First-principles data

crystal  case  method  remark  core-level Ru 3d5/2 binding energy (from the Fermi level, calibrated to one measured line) [eV]  core-level Ru 3d5/2 binding-energy shift (relative to the substrate's own line) [eV]  initial-state part of the Ru 3d5/2 shift (relative to the substrate's own line) [eV]  final-state (screening) part of the Ru 3d5/2 shift (relative to the substrate's own line) [eV]
Ru(0001) surface with a 1/4 ML p(2×2) oxygen adlayer in hcp hollow sites  surface Ru atom (bonded to H, O and 9 Ru; 1.1 Å below the adsorbate-free surface's top heavy atom; one of 2 alike) beside reacted SiHCl3 (split into Cl2Si (on O and Ru), H (on Ru) and Cl (on Ru)), coverage 0.99 per nm²  r2SCAN ΔSCF on r2SCAN+rVV10 geometries  its lab check passed, but had no case like this; other products may be lower  280.04  0.04  0.12  -0.08